Crystal; Space group; Method; Excess of the least direct gap over the band gap by HSE06 with spin-orbit coupling [eV]; Narrowing of HSE06's band gap by spin-orbit coupling [eV]
PbAuF₅; C2/c, monoclinic; HSE06 with spin-orbit coupling; 0.00; -0.11
Cs₂Pb₂O₃; I2₁3, cubic; HSE06 with spin-orbit coupling; 0.00; 0.63
α-germanium selenide; -; HSE06 with spin-orbit coupling; 0.00; 0.03
AgAsSe₂; R3̄, rhombohedral; HSE06 with spin-orbit coupling; 0.14; 0.05
rhombohedral germanium telluride; -; HSE06 with spin-orbit coupling; 0.29; 0.13
Pb₄TeF₆; R3̄m, rhombohedral; HSE06 with spin-orbit coupling; 0.55; 0.73
Be₂ThB₂O₇; Pmn2₁, orthorhombic; HSE06 with spin-orbit coupling; 0.00; 0.03
ReAsSe; Pmn21; HSE06 with spin-orbit coupling; 0.09; -0.08